We ran PET-MAD-S 1.6 (machine-learned potential) on Au2CuSn3 in C2/m and found that its compression modulus is 81 GPa.